First-principles data

We ran DFT-r2SCAN on an O atom (bonded to 1 In, 1 Ga and 1 Zn; 2.80 Å from the defect) at interstitial H (charge -1; as H on metal; nearest metals Ga at 1.7 Å, Zn at 1.8 Å, Zn at 2.6 Å, In at 3.0 Å and Ga at 3.1 Å) in a-InGaZnO₄ (cooling rate 270 K/ps) (remark: such values missed their lab check; a learned potential made the glass; usually not the lowest form at this charge) and found that its quadrupole coupling C_Q of ¹⁷O is -3.37 MHz and its field-gradient asymmetry η is 0.61.